[r²SCAN+rVV10] SbSeS (C2/m), no spin: density = 5.13 g/cm³, cohesive energy = 3.10 eV/atom
[r²SCAN+U] Sr2LaCoO5 (C2): density = 5.82 g/cm³, energy above competing phases = 25 meV/atom
[DFT (r2SCAN)] KFeMoO5 (Pnna): density = 3.04 g/cm³, cohesive energy = 5.19 eV/atom
[DFT (r2SCAN)] LiMn2Si4B24 (P1, No. 1): density = 2.87 g/cm³, energy above competing phases = 62 meV/atom, cohesive energy = 5.74 eV/atom
[DFT (r2SCAN)] GdIn2O4 (P21/m, No. 11): density = 7.15 g/cm³, energy above competing phases = 56 meV/atom, cohesive energy = 5.26 eV/atom, states at Fermi level = 0.04 per eV per atom
[DFT (r2SCAN)] La3O4 (P-3m1): density = 6.19 g/cm³, cohesive energy = 6.79 eV/atom
[r²SCAN+rVV10] ScTaO3S (P-1, No. 2): density = 6.03 g/cm³, energy above competing phases = 70 meV/atom, cohesive energy = 7.00 eV/atom
[DFT (r2SCAN)] ZnGa2TiO6 (Cm), no spin: density = 5.58 g/cm³, cohesive energy = 5.26 eV/atom